The reaction Si-H* + MoCl5 → Si-MoCl4* + HCl on 4H-SiC(0001), with one H on each top Si atom (0.98 nm² cell, gas at 10 Pa) was studied in transition-state theory on optB88-vdW//r²SCAN+rVV10 (remark: r2SCAN+rVV10 missed its lab check on sticking probabilities; from a constrained structure, not a true saddle; on the hexagonally stacked one of this polytype's two terraces; with estimated vibrations), where its log10 of the rate constant of the reaction from the adsorbed state in s⁻¹ (250 °C) equals -7.5.
The reaction [C4H7O2]* + Hf(NMe2)4 → NMe2* + [C4H7O2]Hf(NMe2)3* (Hf(NMe2)4 = tetrakis(dimethylamido)hafnium) at a full inhibitor layer of butanoic acid (bound by nPrCOOH + OH* → C4H7O2* + H2O; 5.0 per nm²), less one molecule per cell, on a-HfO2 (6.7 OH/nm²) (1.19 nm² cell, gas at 10 Pa) was studied in transition-state theory on HSE06-D3(BJ)//r²SCAN+rVV10 (remark: not checked against measurements; a higher saddle may lie on the way; from a constrained structure, not a true saddle; one patch of a glass that a learned potential made; with estimated vibrations), where its log10 of the rate constant of the reaction from the adsorbed state in s⁻¹ (250 °C) equals -22.6.
The reaction Si-H* + Si3H8 → Si-SiH2(SiH3)* + SiH4 on H–Si(110) (every top-layer Si singly H-terminated) (1.25 nm² cell, gas at 10 Pa) was studied in transition-state theory on ωB97M-V//r²SCAN+rVV10 (remark: r2SCAN+rVV10 missed its lab check on sticking probabilities; with estimated vibrations), where its log10 of the rate constant of the reaction from the adsorbed state in s⁻¹ (250 °C) equals -14.6.
Within transition-state theory on ωB97M-V//r²SCAN+rVV10, the reaction O-H* + Si(NCO)4 → O-Si(NCO)3* + HNCO at a full inhibitor layer of (dimethylamino)trimethylsilane (bound by SiMe3(NMe2) + H* → SiC3H9* + C2H7N; 2.8 per nm²) on amorphous SiO2 with 4.1 OH per nm² (1.45 nm² cell, gas at 10 Pa) (remark: not checked against measurements; one patch of a glass that a learned potential made; the slab has a lower form; with estimated vibrations) is found to have a log10 of the rate constant of the reaction from the adsorbed state in s⁻¹ (250 °C) of -14.8.
The reaction MoCl5 → MoCl5* (in which the surface's Si-Ge bond parts) on H-covered Si0.5Ge0.5(100)-(2×1) in which both atoms of every dimer carry one H each (1.22 nm² cell, gas at 10 Pa) was studied in transition-state theory on rev-vdW-DF2//r²SCAN+rVV10 (remark: this method missed its lab check on sticking probabilities; a structure isn't fully relaxed; one random arrangement of the alloy; other bonds change too; with estimated vibrations), where its log10 of the rate constant of the reaction from the adsorbed state in s⁻¹ (250 °C) equals 3.3.
Within transition-state theory on rev-vdW-DF2//r²SCAN+rVV10, the reaction MoO2Cl2 → MoO2Cl2* (between the inhibitors) at a full inhibitor layer of 2,2,6,6-tetramethyl-3,5-heptanedione (enol) (bound by Hthd → C11H19O2* + ½ H2; 1.7 per nm²) on TiN (100), bare (1.78 nm² cell, gas at 10 Pa) (remark: not checked against measurements; from a constrained structure, not a true saddle; its electronic state is in doubt; the adsorbed precursor is ionized, so this holds only at about one per cell; the top may be a constrained point on the way into the layer; with estimated vibrations) is found to have a log10 of the rate constant of the reaction from the adsorbed state in s⁻¹ (400 °C) of 10.0.
The reaction [C6H6N]* + MoO2Br2 → Br* + [C6H6N]MoO2Br at a full inhibitor layer of aniline (bound by aniline + OH* → C6H6N* + H2O; 4.5 per nm²) on amorphous Al2O3 with 7.2 OH per nm² (1.11 nm² cell, gas at 10 Pa) was studied in transition-state theory on rev-vdW-DF2//r²SCAN+rVV10 (remark: not checked against measurements; from a constrained structure, not a true saddle; one patch of a glass that a learned potential made; the slab has a lower form; the top may be a constrained point on the way into the layer; with estimated vibrations), where its log10 of the rate constant of the reaction from the adsorbed state in s⁻¹ (400 °C) equals -0.9.
The reaction O-H* + Ru(EtCp)2 → O-Ru(EtCp)* + EtCpH (Ru(EtCp)2 = bis(ethylcyclopentadienyl)ruthenium) at a full inhibitor layer of (dimethylamino)trimethylsilane (bound by SiMe3(NMe2) + H* → SiC3H9* + C2H7N; 2.8 per nm²) on wurtzite-type CoO(0001) surface with a bridging OH coverage of 5.7 nm⁻² (model of the native oxide of Co) (1.40 nm² cell, gas at 10 Pa) was studied in transition-state theory on HSE06-D3(BJ)//r²SCAN+rVV10 (remark: not checked against measurements; from a constrained structure, not a true saddle; with estimated vibrations), where its log10 of the rate constant of the reaction from the adsorbed state in s⁻¹ (250 °C) equals -44.3.
The reaction [C2H6N]* + HfI4 → I* + [C2H6N]HfI3 at a full inhibitor layer of bis(dimethylamino)dimethylsilane (bound by SiMe2(NMe2)2 → SiC4H12N* + C2H6N*; 1.3 per nm²) on bare W(110) (1.48 nm² cell, gas at 10 Pa) was studied in transition-state theory on optB88-vdW//r²SCAN+rVV10 (remark: not checked against measurements; an unconfirmed saddle; with estimated vibrations), where its log10 of the rate constant of the reaction from the adsorbed state in s⁻¹ (250 °C) equals 4.6 and its log10 of the reaction probability per collision (250 °C) equals -7.7.
The reaction O-H* + Ru(tmm)(CO)3 → O-Ru(CO)3(tmm·H)* (Ru(tmm)(CO)3 = tricarbonyl(trimethylenemethane)ruthenium) at a full inhibitor layer of aniline (bound by aniline + OH* → C6H6N* + H2O; 2.7 per nm²) on amorphous MoO3 with 4.1 OH/nm² (model of the native oxide on Mo) (1.46 nm² cell, gas at 10 Pa) was studied in transition-state theory on rev-vdW-DF2//r²SCAN+rVV10 (remark: not checked against measurements; a surface atom is drawn up, over an unknown barrier; from a constrained structure, not a true saddle; one patch of a glass that a learned potential made; with estimated vibrations), where its log10 of the rate constant of the reaction from the adsorbed state in s⁻¹ (250 °C) equals 0.6.
The reaction [C4H9S]* + Hf(NMe2)4 → NMe2* + [C4H9S]Hf(NMe2)3 (Hf(NMe2)4 = tetrakis(dimethylamido)hafnium) at a full inhibitor layer of butanethiol (bound by BuSH → C4H9S* + ½ H2; 5.9 per nm²), less one molecule per cell, on Cu (100), bare (1.01 nm² cell, gas at 10 Pa) was studied in transition-state theory on rev-vdW-DF2//r²SCAN+rVV10 (remark: not checked against measurements; a surface atom is drawn up, over an unknown barrier; an inhibitor lifts off the surface, over an unknown barrier; from a constrained structure, not a true saddle; the reference layer relaxed to a lower form; with estimated vibrations), where its log10 of the rate constant of the reaction from the adsorbed state in s⁻¹ (250 °C) equals -16.8.
The reaction Ru(EtCp)2 → Ru(EtCp)* + EtCp* (Ru(EtCp)2 = bis(ethylcyclopentadienyl)ruthenium) at a full inhibitor layer of (dimethylamino)trimethylsilane (bound by SiMe3(NMe2) + H* → SiC3H9* + C2H7N; 2.8 per nm²) on hydroxylated (0001) surface of wurtzite ZnO with 5.6 bridging OH groups per nm² (1.44 nm² cell, gas at 10 Pa) was studied in transition-state theory on rev-vdW-DF2//r²SCAN+rVV10 (remark: not checked against measurements; from a constrained structure, not a true saddle; other bonds change too; the polar slab has an unscreened field; with estimated vibrations), where its log10 of the rate constant of the reaction from the adsorbed state in s⁻¹ (250 °C) equals -43.4.
The reaction Ru(tmm)(CO)3 → C7H5O3Ru* + H* (by C-H scission; Ru(tmm)(CO)3 = tricarbonyl(trimethylenemethane)ruthenium) at a full inhibitor layer of octylphosphonic acid (bound by OctPO3H2 → PC8H18O3* + ½ H2; 5.7 per nm²) on Ru (0001), bare (1.57 nm² cell, gas at 10 Pa) was studied in transition-state theory on optB88-vdW//r²SCAN+rVV10 (remark: not checked against measurements; an inhibitor lifts off the surface, over an unknown barrier; from a constrained structure, not a true saddle; includes a rearrangement of the surface; the inhibitors move aside, over an unknown barrier; with estimated vibrations), where its log10 of the rate constant of the reaction from the adsorbed state in s⁻¹ (250 °C) equals -72.7.
The reaction N-H* + Ru(dmbd)(CO)3 → N-Ru(CO)3(dmbd·H)* (Ru(dmbd)(CO)3 = tricarbonyl(2,3-dimethylbutadiene)ruthenium) on β-Si3N4(0001) surface terminated with 6.0 Si-H and 6.0 NH groups per nm² (1.50 nm² cell, gas at 10 Pa) was studied in transition-state theory on HSE06-D3(BJ)//r²SCAN+rVV10 (remark: r2SCAN+rVV10 missed its lab check on sticking probabilities; a lower path may exist; with estimated vibrations), where its log10 of the rate constant of the reaction from the adsorbed state in s⁻¹ (250 °C) equals -16.4.
The reaction HfCl4 → HfCl3* + Cl* at a full inhibitor layer of aniline (bound by aniline + OH* → C6H6N* + H2O; 3.3 per nm²) on hexagonal-phase La2O3(0001) hydroxylated to 10.0 OH groups/nm² (1.20 nm² cell, gas at 10 Pa) was studied in transition-state theory on optB88-vdW//r²SCAN+rVV10 (remark: not checked against measurements; from a constrained structure, not a true saddle; other bonds change too; the slab has a lower form; the surface has many forms, and lower ones may exist; the top may be a constrained point on the way into the layer; with estimated vibrations), where its log10 of the rate constant of the reaction from the adsorbed state in s⁻¹ (250 °C) equals 6.0.